Simulation summary

At the r²SCAN+D3(BJ)-ATM+SOC level, the (010) surface of Ag2HgSnS3Te (Cm) (12.3 Å film) (remark: doubtful: it includes the strain energy of another functional's geometry) shows a γ_surf of 0.40 J/m².

At the HSE12s+SOC level, rhombohedral HfSeH2 (#166) shows a calculated electronic band gap of 1.31 eV.

At the PBEsol level, monoclinic Ca2Rh2Fe2AsP3 (#5) shows a D(E) averaged from about 0.4 eV below to about 0.4 eV above E_F of 0.569 states/eV per atom and a mixing energy relative to CaRhFeP2 and CaRhFeAs2 in the I-4m2 structure of 4.037 meV per atom.

According to r²SCAN+rVV10, Sb substituting for Mo (Sb_Mo) (site 2 of 2) in hexagonal Mo3VS6Se2 (#187) (1 in 9) has a unit-cell edge length a of 3.254 Å, a lattice parameter c of 24.97 Å, a mean dopant-site bond length (CN = 6) of 2.576 Å and a ΔV_atom/V_atom of 2.531 %.

According to r²SCAN+D3(BJ)-ATM, the (010) surface of Ag2AuGaF6 (C2/m) (8.5 Å film) has a calculated minimum vertical band gap of 2.111 eV.

At the PBEsol level, a neutral Au-on-Pt antisite defect (Au_Pt) (site 2 of 3) in orthorhombic Mg2Pt5Au (#55) (32-atom cell) shows a D(E) averaged from about 0.4 eV below to about 0.4 eV above E_F of 0.707 states/eV per atom.

At the PBEsol level, the tetragonal CaAg2GeSi(100) surface (#107) (4.3 Å film) shows a work function Φ of 3.73 eV.

According to r2SCAN, MnIr2Ni6 (P-1) (remark: not the ground state) has a V/N of 11.8 A^3/atom.

According to r²SCAN+rVV10, trigonal SrNiTeO6 (#149) has a V/N of 13.0 A^3/atom.

At the HSE06 level, monoclinic Hf8Ni6CuAu (#8) (remark: doubtful: it includes the strain energy of another functional's geometry) shows an E_f of -0.41 eV per atom.

At the LDA level, Te substituting for Se (Te_Se) (4-fold site) in trigonal Cr4TiSe8 (#164) (1 in 16) shows a D(E) averaged from about 0.4 eV below to about 0.4 eV above E_F of 0.512 states/eV per atom, a spin polarisation near the Fermi level of 61.16 %, a M_tot per cell of 23.01 μ_B and a maximum site-projected spin moment of 3.288 μ_B.

At the r2SCAN level, a neutral In vacancy (V_In) in rhombohedral InGa3As3Sb (#160) (32-atom cell) shows an avg. 1NN radial relaxation around the defect (+ outward, − inward) of -0.435 Å and a displacement d_max of the most displaced host atom of 0.516 Å.

According to HSEsol, the orthorhombic Ag3BrI2(010) surface (#44) (13.5 Å film) has an electron affinity of 4.12 eV.

According to PET-OMAD-S (machine-learned potential), orthorhombic Cu2Ta3NbSb6 (#42) has an E_f of -0.15 eV per atom.

At the HSE06 level, the monoclinic Ag4Al3(100) surface (#12) (11.0 Å film) shows a calculated electronic band gap of 0.00 eV.

According to r2SCAN, the (010) surface of YbH2O2Cl (P21/m) (7.0 Å film) (remark: 4f levels left out) has an electron affinity of 2.24 eV.